Computed values

HSE06 on r2SCAN geometries gives an O atom (bonded to 3 In and 1 Ga; 3.65 Å from the defect) at interstitial H (charge +1; as a hydroxyl; nearest metals In at 2.5 Å, In at 2.7 Å, In at 2.7 Å, In at 2.8 Å and In at 2.9 Å) in amorphous In-Ga-O with In:Ga = 2:1 (remark: such values missed their lab check; a learned potential made the glass; the sign means little, as η is near 1) a quadrupole coupling C_Q of ¹⁷O of 2.81 MHz. HSE06 on r2SCAN geometries predicts that an O atom (bonded to 2 Ga and 1 Zn; 2.95 Å from the defect) at interstitial H (charge -1; as H on metal; nearest metals Ga at 1.6 Å, Zn at 1.8 Å, Zn at 3.0 Å, Ga at 3.4 Å and Ga at 3.4 Å) in amorphous Ga-Zn oxide (Ga:Zn = 2:1) (remark: such values missed their lab check; a learned potential made the glass; usually not the lowest form at this charge) has a quadrupole coupling C_Q of ¹⁷O of 5.94 MHz. HSE06 on r2SCAN geometries predicts that an O atom (bonded to 1 In and 2 Zn; to 1 In and 3 Zn without the defect; 3.58 Å from the defect) at interstitial H (charge +1; as a hydroxyl; nearest metals In at 2.6 Å, In at 2.7 Å, In at 3.0 Å, In at 3.1 Å and In at 3.1 Å) in amorphous In-Zn-O with In:Zn = 2:1 (remark: such values missed their lab check; a learned potential made the glass; includes a lasting rearrangement of the glass) has a quadrupole coupling C_Q of ¹⁷O of 3.45 MHz. HSE06 on r2SCAN geometries predicts that an O atom (bonded to 2 In and 1 Zn; 3.72 Å from the defect) at an O vacancy holding one H (charge +1; as H on metal; the missing O was bonded to 4 In; nearest metals In at 2.1 Å, In at 2.3 Å, In at 2.5 Å, In at 2.6 Å and Ga at 3.3 Å) in amorphous 4:1:1 indium-gallium-zinc oxide (remark: such values missed their lab check; a learned potential made the glass) has a quadrupole coupling C_Q of ¹⁷O of 3.94 MHz. LAK on r2SCAN geometries gives an O atom (bonded to 3 In and 1 Ga; 3.58 Å from the defect) at interstitial H (charge +1; as a hydroxyl; nearest metals In at 2.6 Å, Zn at 2.7 Å, In at 2.8 Å, In at 2.8 Å and Ga at 2.9 Å) in amorphous 5:1:6 indium-gallium-zinc oxide (remark: such values missed their lab check; a learned potential made the glass) a quadrupole coupling C_Q of ¹⁷O of 3.26 MHz. r²SCAN predicts that an O atom (bonded to 4 In; 2.50 Å from the defect) at an O vacancy with one H 2.8 Å away (charge -1; as H on metal; the missing O was bonded to 3 In; the metals nearest to the vacant site are In at 1.5 Å, In at 1.9 Å, In at 2.3 Å, In at 2.8 Å and In at 3.4 Å) in amorphous In-Zn oxide (In:Zn = 5:1) (remark: such values missed their lab check; a learned potential made the glass; metals trap two of the electrons, and in HSE06 such forms are almost never as stable as charge +1) has a quadrupole coupling C_Q of ¹⁷O of -1.87 MHz and a field-gradient asymmetry η of 0.59. LAK on r2SCAN geometries predicts that an O atom (bonded to 2 In and 2 Zn; 3.32 Å from the defect) at an O vacancy holding one H (charge +1; as H on metal; the missing O was bonded to 1 In, 1 Ga and 2 Zn; nearest metals Zn at 1.9 Å, Zn at 2.0 Å, Ga at 2.1 Å, In at 2.4 Å and In at 3.3 Å) in amorphous 2:3:1 indium-gallium-zinc oxide (remark: such values missed their lab check; a learned potential made the glass) has a quadrupole coupling C_Q of ¹⁷O of -1.79 MHz. HSE06 on r2SCAN geometries predicts that an O atom (bonded to 1 In, 1 Ga and 1 Zn; 3.83 Å from the defect) at interstitial H (charge +1; as a hydroxyl; nearest metals In at 2.5 Å, In at 2.6 Å, Ga at 2.9 Å, In at 3.2 Å and In at 3.5 Å) in amorphous InGaZnO4 with a low mass density of 5.53 g cm⁻³ (remark: such values missed their lab check; a learned potential made the glass) has a quadrupole coupling C_Q of ¹⁷O of 5.94 MHz. LAK on r2SCAN geometries gives an O atom (bonded to 3 In; to 4 In without the defect; 3.29 Å from the defect) at an O vacancy (charge +2; the missing O was bonded to 2 In and 1 Zn; nearest metals In at 2.4 Å, Zn at 2.5 Å, In at 2.6 Å, In at 3.3 Å and In at 3.6 Å) in amorphous 10:1:1 indium-gallium-zinc oxide (remark: such values missed their lab check; a learned potential made the glass; the structure isn't a minimum in HSE06; includes a lasting rearrangement of the glass) a quadrupole coupling C_Q of ¹⁷O of 5.07 MHz. LAK on r2SCAN geometries gives an O atom (bonded to 2 In and 2 Ga; 2.84 Å from the defect) at interstitial H (charge -1; as H on metal; nearest metals Ga at 1.6 Å, In at 2.3 Å, In at 3.0 Å, Ga at 3.4 Å and In at 3.5 Å) in amorphous In-Ga-O with In:Ga = 3:1 (remark: such values missed their lab check; a learned potential made the glass; usually not the lowest form at this charge; includes a lasting rearrangement of the glass) a quadrupole coupling C_Q of ¹⁷O of -2.97 MHz. HSE06 on r2SCAN geometries gives an O atom (bonded to 2 Ga and 1 Zn; 3.23 Å from the defect) at interstitial H (charge -1; as a hydroxyl; nearest metals Zn at 2.5 Å, Ga at 2.5 Å, Ga at 2.6 Å, Zn at 2.9 Å and Ga at 3.1 Å) in amorphous In-Ga-Zn oxide (In:Ga:Zn = 1:2:1) (remark: such values missed their lab check; a learned potential made the glass; it may ionize in a larger cell; metals trap two of the electrons, and in HSE06 such forms are almost never as stable as charge +1; includes a lasting rearrangement of the glass) a quadrupole coupling C_Q of ¹⁷O of 5.25 MHz. HSE06 on r2SCAN geometries gives an O atom (bonded to 4 Zn; 3.47 Å from the defect) at an O vacancy (charge 0; the missing O was bonded to 3 Zn; nearest metals Zn at 1.5 Å, Zn at 1.7 Å, Zn at 1.7 Å, Zn at 2.9 Å and Zn at 3.2 Å) in amorphous In-Zn oxide (In:Zn = 1:2) (remark: such values missed their lab check; a learned potential made the glass) a quadrupole coupling C_Q of ¹⁷O of 2.23 MHz. LAK on r2SCAN geometries predicts that an O atom (bonded to 2 In, 1 Ga and 1 Zn; 2.82 Å from the defect) at an O vacancy with one H 2.4 Å away (charge -1; as H on metal; the missing O was bonded to 2 In, 1 Ga and 1 Zn; the metals nearest to the vacant site are In at 1.7 Å, Ga at 1.9 Å, Zn at 2.3 Å, In at 2.6 Å and Zn at 3.4 Å) in amorphous 1:3:6 indium-gallium-zinc oxide (remark: such values missed their lab check; a learned potential made the glass; it may ionize in a larger cell; metals trap two of the electrons, and in HSE06 such forms are almost never as stable as charge +1) has a quadrupole coupling C_Q of ¹⁷O of -1.98 MHz. LAK on r2SCAN geometries predicts that an O atom (bonded to 1 In, 1 Ga and 1 Zn at 1.86 to 2.05 Å) in amorphous In-Ga-Zn oxide (In:Ga:Zn = 1:4:1) (defect-free, quenched sample 7) (remark: such values missed their lab check; a learned potential made the glass) has a quadrupole coupling C_Q of ¹⁷O of 4.69 MHz. LAK on r2SCAN geometries gives an O atom (bonded to 2 In and 1 Ga; 2.59 Å from the defect) at interstitial H (charge -1; as H on metal; nearest metals In at 1.8 Å, In at 2.2 Å, Ga at 3.0 Å, Zn at 3.6 Å and In at 3.7 Å) in amorphous 3:2:1 indium-gallium-zinc oxide (remark: such values missed their lab check; a learned potential made the glass; usually not the lowest form at this charge; includes a lasting rearrangement of the glass) a quadrupole coupling C_Q of ¹⁷O of 5.47 MHz. HSE06 on r2SCAN geometries gives an O atom (bonded to 3 In and 1 Zn; 3.12 Å from the defect) at interstitial H (charge +1; as a hydroxyl; nearest metals Zn at 2.5 Å, In at 2.6 Å, Zn at 2.7 Å, Ga at 2.9 Å and Zn at 2.9 Å) in amorphous 2:1:1 indium-gallium-zinc oxide (remark: such values missed their lab check; a learned potential made the glass; includes a lasting rearrangement of the glass) a quadrupole coupling C_Q of ¹⁷O of 2.87 MHz.